Simulation summary

tungsten vanadium selenide WV3Se8, 2D sheet
functional: r²SCAN
remark: doubtful
electron work function: 5.63 eV

yttrium scandium indium nitride YScInN3 [P4/nmm, tetragonal], (100) slab, 8.3 Å slab
functional: GGA-PBEsol
surface energy: 2.18 J/m^2

strontium silver silicide SrAgSi [I-4m2, tetragonal], Pd-for-Ag substitution, site fraction 1/10
functional: HSE
substitutional energy: -1.21 eV

hexagonal W2N3
functional: DFT-LDA
DOS within ~0.4 eV of EF: 0.407 states/eV per atom

Mg2NbPd3 intermetallic [P4/mmm, tetragonal], (110) slab, 4.1 Å slab
functional: r²SCAN
average nearest-neighbour interatomic distance: 2.686 angstrom
distance between the top and bottom atomic planes of the slab: 2.463 angstrom
minimum interatomic distance: 2.650 angstrom

silver indium selenide AgInSe2 [R-3m, rhombohedral], Pb-for-Ag substitution, x_Pb = 14.3%
functional: GGA-PBEsol
DOS within ~0.4 eV of EF: 0.193 states/eV per atom

W6Ag intermetallic [C2/m, monoclinic], (001) slab, 10.5 Å slab
functional: HSE
remark: doubtful: it includes the strain energy of another functional's geometry
surface energy: 4.54 J/m^2

ordered Ge0.5Sn0.5Se0.125S0.375Te0.5 [Pm, monoclinic]
functional: PET-OMAD-S (machine-learned potential)
B0: 40 GPa

ordered K0.4Li0.6I [C2/m, monoclinic], neutral vacant Li site (6-fold site), 30 atoms per supercell
functional: GGA-PBEsol
remark: doubtful: the moment doesn't fit the electron count, so bands are partly filled on this k-mesh
net magnetic moment of the simulation cell (spin only): 0.745 μ_B
largest local spin magnetic moment μ_spin: 0.071 μ_B

Rb2AsOF5 [I4mm, tetragonal]
functional: N12
calculated bandgap: 3.68 eV

tin mercury sulfide Sn2HgS3 [I4/mmm, tetragonal], neutral antisite Sn on the S sublattice (next to 4 Hg and 2 Sn), relative to the pure elements, supercell of 30 atoms
functional: vdW-DF-C09
remark: doubtful: it includes the strain energy of another functional's geometry
ΔEf: 0.56 eV

CdHgSTe [P3m1], neutral Hg vacancy (site 1 of 3), 36-atom cell, from the pure elements
functional: r²SCAN
ΔEf: 1.54 eV

titanium vanadium carbide Ti5V3C4 [Cm, monoclinic], neutral vacant Ti site (site 4 of 5), 36 atoms per supercell
functional: revTPSS
DOS within ~0.4 eV of EF: 0.767 states/eV per atom

AlGa6AsSb6 [R3m, rhombohedral], neutral vacant Sb site (site 1 of 6), 42 atoms per supercell
functional: GGA-PBEsol
mean radial displacement of the defect's first coordination shell (positive outward): -0.548 angstrom
largest displacement of a host atom: 0.916 angstrom

MoCo2 intermetallic [P6_3/mmc, hexagonal], (10-10) slab, 4.0 Å slab
functional: r²SCAN
DOS within ~0.2 eV of EF: 1.101 states/eV per atom
DOS spin polarization near EF: -41.41 %
largest local spin magnetic moment μ_spin: 1.916 μ_B

ordered Cd0.4Zn0.6S0.8Se0.2(100) slab [Imm2, orthorhombic], 7.9 Å slab
functional: DFT-LDA
ionization potential: 6.11 eV

strontium gallium nitride SrGaN [P4/nmm, tetragonal], (100) slab, 7.5 Å slab
functional: MACE-MPA-0 (machine-learned potential)
surface energy: 0.69 J/m^2

In2GaTe3 [I4/mmm], (100) surface, 8.6 Å film
functional: r²SCAN
electron work function: 4.70 eV

CuAsO2 [C2]
functional: PBEsol+D3(BJ)
remark: doubtful: it includes the strain energy of another functional's geometry
ΔHf: -0.76 eV per atom

ordered BiSbS0.5Te2.5 [P-1, triclinic], Sn-for-Sb substitution, site fraction 1/6
functional: PET-OMat-S+D3(BJ) (machine-learned potential)
substitutional energy: -0.41 eV

lanthanum yttrium phosphide LaYP2 [P4/mmm, tetragonal]
functional: HISS
DOS within ~0.4 eV of EF: 0.033 states/eV per atom

Sc4RuPd3 intermetallic [P4/mmm, tetragonal], (110) slab, 4.5 Å slab
functional: GGA-PBEsol
surface energy: 1.51 J/m^2

weberite-type AlCoAg2F7
functional: GGA-PBEsol
largest local spin magnetic moment μ_spin: 2.622 μ_B

magnesium thallium chloride MgTl2Cl4 [C2/m, monoclinic], (001) slab, 15.1 Å slab
functional: GGA-PBEsol
EA: 2.74 eV

Fe4RhPd4 [I4/mmm]
functional: PET-OMat-S (machine-learned potential)
polycrystalline shear modulus in the Voigt-Reuss-Hill approximation: 57.55 GPa
modulus of elasticity (Hill average): 153.7 GPa
elastic stiffness coefficient c11: 250.6 GPa
elastic stiffness coefficient c12: 100.1 GPa
elastic stiffness coefficient c13: 127.4 GPa
elastic stiffness coefficient c33: 193.5 GPa

ordered YAgSTe0.5Se0.5 [P1, triclinic]
functional: MACE-MPA-0+D3(BJ) (machine-learned potential)
ΔHf: -1.26 eV per atom

ordered Hf0.25Zr0.25Ti1.5Ge [Amm2, orthorhombic]
functional: SCAN
calculated bandgap: 0.00 eV

K2PdH6 [Fm-3m]
functional: SCAN+rVV10
calculated bandgap: 3.69 eV

Bi2S3O12 [C2/c], Nb substituting for S (site 1 of 2), 1 in 6
functional: r²SCAN
substitutional energy: -1.75 eV

ordered Na0.5Li0.5Ta0.5Nb0.5Te2 [C2/m, monoclinic]
functional: r²SCAN
theoretical density: 7.026 g cm⁻³
average nearest-neighbour interatomic distance: 2.862 angstrom
a: 31.48 angstrom
length of lattice vector b: 3.799 angstrom
lattice constant c: 6.579 angstrom
conventional unit cell angle β: 102.0 degrees

ordered Sr3Al0.5In0.5O [Fm-3m, cubic]
functional: AM05
DOS within ~0.4 eV of EF: 0.683 states/eV per atom

thallium silver aluminum fluoride Tl3AgAl2F10 [Pmm2, orthorhombic]
functional: rev-vdW-DF2
mean Ag–neighbor distance (4 nearest neighbors): 2.421 angstrom